Pb2ZrTiO6 (P4mm)
functional: revPBE
remark: doubtful: it includes the strain energy of another functional's geometry
energy relative to the Pmm2 phase: -5.91 meV atom⁻¹